{"formula": "a-(Ta2O5)0.379(TiO2)0.621", "xc": "r2SCAN meta-GGA", "remark": "a learned potential made the glass", "static dielectric constant ε_0": 23.6}
{"formula": "a-(TiO2)0.9(SiO2)0.1", "xc": "r2SCAN with HSE06's shift", "remark": "a learned potential made the glass", "calculated optical band gap (Tauc) [eV]": 4.05, "real part of the refractive index at 633 nm": 2.349}